Simulation summary

r2SCAN on HSE06 geometries predicts that the v_{Hf}–H_{i} pair in zircon-type HfSiO4 (charge 0, spin 1/2, about C1 symmetry) (remark: this charge is never the stable one) has a spin population summed over all H atoms of 0.00 electrons, a spin population summed over all Hf atoms of -0.01 electrons, a spin population summed over all O atoms of 1.02 electrons and a spin population summed over all Si atoms of -0.01 electrons.
r2SCAN + T-matrix and Boltzmann transport gives Sr_{Al} in w-AlN (charge -1, no free-carrier scattering, 1e20 defects/cm³, 300 K, relaxation-time approximation) (remark: this method missed its lab check on dopants that give free carriers; the defect's scattering is probably a little low) a phonon frequency at 50% cumulative lattice thermal conductivity of 6.0 THz and a phonon MFP at 50% thermal conductivity accumulation of 60 nm.
rev-vdW-DF2 gives the reaction Ru(chd)(CO)3* → Ru(cyclo[CH2CHCHCHCHCH])(CO)3* + H* on Ru(0001) precovered with 7.5 H per nm² (1.59 nm² cell, chd: 1,3-cyclohexadiene) a stretched C-H bond length in the TS geometry (bond breaking) of 1.46 Å, a TS imaginary mode frequency with a frozen slab (absolute value) of 855 cm^-1, a net atomic Bader charges summed over the adsorbate in the transition state of -0.96 e and a zero-point energy contribution to the forward activation barrier of -0.23 eV.
optB88-vdW//r2SCAN+rVV10 gives MoO2Br2 adsorbed on a full inhibitor layer of (dimethylamino)trimethylsilane (bound by SiMe3(NMe2) + H* → SiC3H9* + C2H7N; 2.8 per nm²) on OH-terminated amorphous SiO2 (4.1 OH nm⁻²) (1.45 nm² cell) (remark: not checked against measurements; one patch of a glass that a learned potential made; the slab has a lower form) a ΔE_ads for the molecularly adsorbed state (negative = stable) of -0.59 eV.
PBEsol on rescaled r2SCAN geometries predicts that the W_Cu-B_i pair in cubic Cu (Fm-3m, cubic) (108-site supercell, 4.12 Å apart, sharing 1 host neighbour, B beside 6 Cu) (remark: not checked against measurements; the lone B has another site of nearly the same energy) has an E_bind (> 0 attractive, < 0 repulsive) of 0.007 eV.
r2SCAN predicts that v_{Rh} in orthorhombic Rh2Si (Pnma, orthorhombic) (the 4c Rh site whose nearest neighbor is Si at 2.39 Å) has a ΔV_rel, 192-site supercell of -5.6 Å3 and a minimum distance between the vacant lattice site and Si of 2.28 Å.
r2SCAN ΔSCF on r2SCAN+rVV10 geometries predicts that a Cl atom (in Cl4Si2; bonded to Si; one of 2 alike) of reacted Si2Cl6 (split into Cl4Si2 (on Ni and Si) and 2 × Cl (on Si)) on bare Pnma-NiSi(010) (shortest cell edge along b) (coverage 0.89 per nm²) (remark: its lab check passed, but had no case like this; the thin slab distorts; the surface is metastable, as it has a lower form; other products may be lower) has a Cl 2p3/2 core-level binding energy relative to EF (calibrated against one experimental peak) of 198.93 eV.
r2SCAN+rVV10 gives a free-standing (001) film of 2 cation layers cut from polar orthorhombic (Pca21) ZrO2 (polar axis c, with 2 × (O replaced by 2 F) on each face per 27 Å² cell, faces named by its polarization as cut) (remark: not checked against measurements; the film left that phase as it relaxed, and what it became depends on the search) a mean Bader charge of the cations in cation layer 1 from the face the polarization points toward of 2.79 e and a mean Bader charge of the cations in cation layer 2 from the face the polarization points toward of 2.79 e.
ωB97M-V//ωB97X-D3(BJ) predicts that gaseous CuCp(CNMe) (name: (cyclopentadienyl)(methyl isocyanide)copper) (remark: not checked against measurements) has a vertical IP of 7.11 eV and an adiabatic ionization energy of 6.92 eV.
ωB97X-D3(BJ) predicts that the gas-phase ligand exchange Al(CH3)2Cl + AlCl3 → Al(CH3)Cl2 + Al(CH3)Cl2 has an Al–Cl internuclear separation for the product's new bond of 2.09 Å, a Mayer's bond order for the new aluminum-chlorine bond in the reaction product of 1.21, an Al–C internuclear separation for the product's new bond of 1.93 Å, a Mayer's bond order for the new aluminum-carbon bond in the reaction product of 1.13 and a charge on the aluminum centre in the product by Hirshfeld partitioning of 0.56 e.
binary-encounter-Bethe (BEB) theory on Hartree-Fock orbitals with an ωB97M-V threshold gives gaseous MoMeCl5 (name: pentachloro(methyl)molybdenum) (remark: not checked against measurements; Hartree-Fock's electronic state may differ from DFT's) a total electron impact ionisation cross-section at 10 eV of 0.00552 Å², a total electron impact ionisation cross-section at 12 eV of 0.303 Å², a total electron impact ionisation cross-section at 15 eV of 2.31 Å², a total electron impact ionisation cross-section at 20 eV of 7.46 Å², a total electron impact ionisation cross-section at 30 eV of 14.6 Å² and a total electron impact ionisation cross-section at 50 eV of 20.5 Å².
HSE06 gives a silicon dangling bond with three silicon back bonds near the interface of lanthanum-doped HfO2 on SiO2/Si(001) (0.7 Å into the Si from interface 4, the lower (001) face of Si against SiO2) (remark: one site in one model; this method failed its lab check) an effective correlation energy U_eff at charge state 0 of 0.90 eV.
r2SCAN predicts that H_i point defect near the interface of a-Al2O3 on a-In3GaZn2O8 (2.1 Å into the amorphous In3GaZn2O8 from interface 1, bonded to 1 O at charge +1, bonded to 1 In + 1 Zn at charge -1, Fermi level at the VBM of amorphous In3GaZn2O8, against H2 molecules) (remark: one site in one model; includes a wider rearrangement of the stack; not checked against measurements) has a defect formation energy E_f for q = +1 of -2.37 eV.
RPBE//r2SCAN+rVV10 gives the etch step CH3F(g) → CH3 (on 3 Mo) + F (on 3 Mo) (CH3F breaking its C-F bond) on bare Mo(110) (1.12 nm² cell) (remark: not checked against measurements) a transition-state energy relative to the separated reactants of 1.11 eV and a barrier height for the reverse reaction of 2.87 eV.
LDA predicts that Y,Ga-codoped polar orthorhombic (Pca2_1) ZrO2 with Y on 3.12% and Ga on 3.12% of the cation sites and compensating vacancies on 1.56% of the O sites (stress-free, one quasi-random Zr30YGaO63 cell) (remark: not checked against measurements) has a theoretical E_gap (counting any defect levels) of 3.6 eV.
ωB97M(2)//PBE0-D3(BJ) gives the gas-phase reaction GeH3Et → GeH2Et + H a ΔH_diss(298 K) of the bond of 357.0 kJ/mol.
DD-r2SCAN predicts that S on O's site in MgO (Fm-3m) (net spin 1 μB at charge +1 and 0 μB at charge 0) (remark: such barriers missed their lab check, and real ones can be far lower) has a Marcus activation energy for hole capture by the defect in charge state 0 of 0.04 eV.
LAK + Landauer transport gives the bcc W(110)/TaN(111)/bcc W(110) junction with 3 atomic layers of Ta-terminated rock-salt TaN (listed from the bottom up, matched at 6:5:6 surface cells, strained by up to 1.3%, each crystal's close-packed rows turned from the last one's by 19° then 19°) (remark: the same calculation in r2SCAN missed its lab check on sharp joins of pure metals; an idealized interface) an area-specific resistance of 2.92 fΩ m², an average reflection probability R of 67.8 % and an area-normalized Landauer conductance of 0.2323 ×10¹⁵ S/m².
r2SCAN with HSE06 band edges gives interstitial Cu in alpha-Al2O3 (R-3c) (remark: a lower state may be missing) a no-phonon line energy for electron trapping by the defect in charge state +2 of 5.22 eV, a Franck–Condon shift for electron capture at charge +2 of 1.40 eV, a mean phonon energy ħω for electron capture at q = +2 of 88 meV, a Huang–Rhys factor S (lower bound, electron capture, q = +2) of 16.0, a classical barrier for nonradiative electron capture in the +2 charge state of 2.60 eV and a free-to-bound emission linewidth at 300 K (electron capture in charge state +2) of 0.85 eV.
RPBE + defect scattering theory predicts that substitutional F (F_Si) in the off-centre configuration in orthorhombic ZrSi2 (Cmcm, orthorhombic) (the 4c Si site whose nearest neighbor is Si at 2.39 Å) (remark: not checked against measurements; another form has nearly the same energy) has an average residual resistivity per at.% over crystal directions, dilute limit of 43.6 μΩ cm per at.%.
TASK on r2SCAN geometries gives SiC (polytype 3C, space group F-43m, dopant Te, Si-site dopant occupancy 3.12%, concentration 1.5×10²¹ cm⁻³) (periodic array of neutral dopants, at the undoped r2SCAN lattice, site symmetry -43m, no spin-orbit coupling) (remark: not checked against measurements; another form is close in energy, and other methods may prefer it) a Fermi energy measured from the bottom of the conduction band of 0.974 eV.
r2SCAN ΔSCF gives a vacancy of P in zinc-blende InP (F-43m) (charge -1, atom: In with 4 P at 2.55 to 2.58 Å, 5.0 Å from the defect) (remark: such values missed their lab check, which had only other elements; one k-point can split like atoms by about 0.3 eV) an In 3d core-level binding energy shift from the defect-free crystal of -0.30 eV, an initial-state component of the indium 3d XPS chemical shift, referenced to the defect-free host of -0.29 eV and a core-hole screening component of the indium 3d XPS chemical shift vs. the defect-free crystal of -0.01 eV.
HSE06 on r2SCAN geometries gives a Zn atom (neighbours O at 1.88, 1.91 and 1.95 Å; nearest metal Ga at 2.97 Å; 4.56 Å from the defect) at an O vacancy (charge +1; the missing O was bonded to 1 In, 2 Ga and 1 Zn; nearest metals Ga at 1.9 Å, Ga at 2.1 Å, In at 2.3 Å, Zn at 2.5 Å and Ga at 2.9 Å) in low-density amorphous structure of InGaZnO4 at 4.75 grams per cubic centimetre (remark: not checked against measurements; a learned potential made the glass; the isotropic part lacks core polarization; this form is never the stable one in HSE06) an isotropic ⁶⁷Zn hyperfine coupling constant of 27.9 MHz, a smallest-magnitude principal value of the ⁶⁷Zn hyperfine tensor of 26.9 MHz, a principal ⁶⁷Zn HFCC (middle in magnitude) of 27.5 MHz and a largest-magnitude ⁶⁷Zn A-tensor principal component of 29.2 MHz.
rev-vdW-DF2 predicts that scission of SiH2CH3* into SiHCH3* and H* on the (011) face of PtSi terminated by Si (axes b < a < c) (remark: not checked against measurements) has a reaction energy with each species adsorbed separately of -0.24 eV.
ωB97M-V/SMD//B3LYP-D4 with 12 explicit outer waters predicts that the aqueous equilibrium C3H8NO2S⁺ ⇌ C3H7NO2S + H⁺ (ligand, in any protonation state: L-cysteinate) (remark: the method's mean absolute error on like measurements is 1.1 log units) has a pKa value at 25 °C of 1.6 and a standard Gibbs free energy change for the reaction at 25 °C of 9.4 kJ/mol.
r2SCAN+rVV10 gives the reaction MoCl5 → MoCl4* + Cl* (dissociative adsorption) on bare Si(100) showing the p(2×2) buckled-dimer structure (1.18 nm² cell) (remark: not checked against measurements; its electronic state is in doubt; other bonds change too) a reaction energy from separated reactants to product of -4.71 eV.
PBE0-D3(BJ) predicts that the gas-phase reaction Zr(iBu)Cl3 → ZrHCl3 + Me2C=CH2 has an absolute value of the TS imaginary frequency of 202 cm^-1, a TS C-H bond distance (cleaving bond) of 1.863 Å, a TS Zr-C bond distance (cleaving bond) of 2.470 Å and a forming Zr-H bond length in the transition state of 1.836 Å.
r2SCAN+rVV10 gives a full inhibitor layer of pentanenitrile (bound by BuCN + H* → C5H10N*) on OH-terminated amorphous HfO2 (6.7 OH nm⁻²) (1.19 nm² cell, 3.3 molecules per nm²) (remark: one patch of a glass that a learned potential made; this layer may not form) a largest opening diameter after removal of the most weakly bound molecule of 3.9 Å, a θ_vdW of 0.91, a maximum pinhole diameter of 2.2 Å and a mean top-atom height of the adsorbed molecules above the surface of 4.5 Å.
binary-encounter-Bethe (BEB) theory on Hartree-Fock orbitals with an ωB97M-V threshold predicts that gaseous SnCl4(thf) (name: tetrachloro(tetrahydrofuran)tin) (remark: not checked against measurements) has an ionization rate constant Kiz for Maxwellian electrons at Te = 2 eV of 3.5e-16 m³/s, an ionization rate constant Kiz for Maxwellian electrons at Te = 3 eV of 3.7e-15 m³/s, an ionization rate constant Kiz for Maxwellian electrons at Te = 5 eV of 2.9e-14 m³/s and an ionization rate constant Kiz for Maxwellian electrons at Te = 10 eV of 1.7e-13 m³/s.
PBE0-D3(BJ)//ωB97X-D3(BJ) predicts that gaseous RuH2F (name: fluorodihydridoruthenium) (remark: not checked against measurements) has a vertical detachment energy of the anion of 1.91 eV.
HSE06 on r2SCAN geometries predicts that an O atom (bonded to 2 In, 1 Ga and 1 Zn at 1.86 to 2.41 Å) in non-crystalline In–Ga–Zn oxide with [In]:[Ga]:[Zn] = 5:1:3 (defect-free, quenched sample 4) (remark: such values missed their lab check; a learned potential made the glass) has a C_Q (e²qQ/h) of ¹⁷O of -3.81 MHz.
rev-vdW-DF2 predicts that the reaction 3 Ir(CH2CHCH2)3(g) + 5 SiH3CH3(g) → Ir3Si5(s) + 9 CH3CHCH2(g) + 5/2 C2H4(g) + 11/2 H2(g) (remark: this method missed its lab check, putting depositions too far uphill) has a ZPE-uncorrected reaction energy (electronic energies only) of -7.93 eV, a free energy of reaction, ΔGr, at 200 °C and a partial pressure of 1 bar for each gas of -14.36 eV, a free energy of reaction, ΔGr, at 300 °C and a partial pressure of 1 bar for each gas of -15.67 eV and a free energy of reaction, ΔGr, at 400 °C and a partial pressure of 1 bar for each gas of -16.97 eV.